Computed values

| compound | symmetry | case | functional | surface energy per unit area [J/m2] | experimental value |
|---|---|---|---|---|---|
| monoclinic C13H14Cl2N2Pb (011) surface | No. 11 | outermost layer Cl, subsurface PbH, H, C, CH, H, NCl, C2N and CH | r2SCAN+rVV10 | 0.23 | - |
| ZrCuSiP | P4/nmm | (100) surface, ending in ZrCuSiP over ZrCuSiP | r2SCAN | 1.93 | - |
| orthorhombic HgZn3Te4 (110) surface | No. 31 | outermost layer HgTe, subsurface ZnTe | r2SCAN+rVV10 | 0.35 | - |
| Ca2B2O5 | P212121 | (001) surface, ending in O over Ca | r2SCAN | 1.14 | - |
| monoclinic Ag2TeO3 (100) surface | No. 14 | outermost layer Ag2O, subsurface TeO | r2SCAN | 0.28 | - |
| monoclinic Pb6Se5 (010) surface | No. 12 | outermost layer a half layer of Pb2Se, subsurface 2 Pb | r2SCAN+rVV10 | 0.37 | - |
| tetragonal Sr2CoScPO3 (001) surface | No. 129 | outermost layer O, subsurface Sr | r2SCAN | 0.89 | - |
| monoclinic Y4N2Te2Se (001) surface | No. 12 | outermost layer Te, subsurface Y | r2SCAN | 0.40 | - |
| La2IrGa10 | I4/mmm | (001) surface, ending in half a plane of Ga over Ga | r2SCAN | 1.20 | - |
| orthorhombic PtSnS (100) surface | No. 29 | outermost layer SnS, subsurface Pt | r2SCAN | 1.13 | - |
| ullmannite-type BiIrSe (210) surface | - | outermost layer a half layer of Ir, subsurface Bi2Se2 | r2SCAN | 0.98 | - |
| sinhalite (MgAlBO4) | - | (110) face, outermost layer BO, subsurface 2 O and O | r2SCAN | 1.56 | - |
| NaUO3 | Pnma | (001) surface, ending in 2 O over O | r2SCAN+U | 1.09 | - |
| trigonal Ti10Si7 (0001) surface | No. 162 | outermost layer a half layer of Ti2Si, subsurface 3 Si | r2SCAN | 1.90 | - |
| orthorhombic Sc4ZrN5 (010) surface | No. 71 | outermost layer Sc4ZrN5, subsurface Sc4ZrN5 | r2SCAN | 1.44 | - |
| Li2Ca | Fd-3m | (100) surface, ending in half a plane of Li over Ca | r2SCAN | 0.55 | - |
| monoclinic RbLiF2 (001) surface | No. 15 | outermost layer Rb, subsurface F | r2SCAN | 0.46 | - |
| orthorhombic Mo3Cr2MnB4 (010) surface | No. 38 | outermost layer a half layer of Cr, subsurface Mo | r2SCAN | 3.56 | - |
| monoclinic SnS2O6F2 (100) surface | No. 14 | outermost layer O (out of SnO), subsurface Sn (out of SnO) and O | r2SCAN+rVV10 | 0.22 | - |
| monoclinic CsCu2Sc3Te6 (010) surface | No. 12 | outermost layer CsCu2Sc3Te6, subsurface CsCu2Sc3Te6 | r2SCAN+rVV10 | 0.62 | - |
| hcp Cd | P63/mmc | (10-11) surface, ending in Cd over Cd | r2SCAN | 0.55 | Cd (phase not stated): mean surface energy = 0.67 J/m² (573 K) |
| K3BP2 | C2/c | (11-1) surface, ending in K over P | r2SCAN+rVV10 | 0.32 | - |
| hexagonal CaCuBi (10-12) surface | No. 194 | outermost layer CuBi, subsurface 2 Ca | r2SCAN+rVV10 | 0.79 | - |
| rhombohedral ZrFe6Ge4 (0001) surface | No. 166 | outermost layer Ge, subsurface 3 Fe | r2SCAN | 1.57 | - |